First-principles data

Si(100)-(2×1), with one H on each dimer atom, etch step (*Si)2(*SiH)SiF + HF(g) + HF(g) → (*Si)(*SiH)SiF2 + *SiH + HF(g) (HF breaking the Si-Si back bond, with a second HF as the proton's relay), 1.18 nm² cell by transition-state theory on rev-vdW-DF2//r2SCAN+rVV10 (remark: r2SCAN+rVV10 missed its lab check on barriers) -> log10 of the unimolecular rate constant in s⁻¹ at 25 °C, adsorbed state to transition state -6.4, log10 of the unimolecular rate constant in s⁻¹ at 250 °C, adsorbed state to transition state 1.5, log10 of the unimolecular rate constant in s⁻¹ at 600 °C, adsorbed state to transition state 5.8